At the r²SCAN on HSE06 geometries level, interstitial O in 4H-SiC [P63mc] (4H polytype, charge -1, spin 1/2, about Cs symmetry, nucleus: C with 4 Si at 1.88 to 1.89 Å, 4.47 Å from the atom with the most spin, mean of 2 alike) (remark: this charge is never the stable one; probably depends on the cell's size) shows an integrated spin magnetization in the atom's Voronoi volume of 0.013 electrons.
At the DD-PBE0 on HSE06 geometries level, a defect pair of a substitutional Zn atom and a substitutional Zn atom in Si (charge +1, spin 1/2, about C2h symmetry, nucleus: Si with 4 Si at 2.34 to 2.36 Å, 2.34 Å from the atom with the most spin, mean of 4 alike) (remark: probably depends on the cell's size; sensitive to the k-mesh) shows an integrated spin magnetization in the atom's Voronoi volume of 0.011 electrons.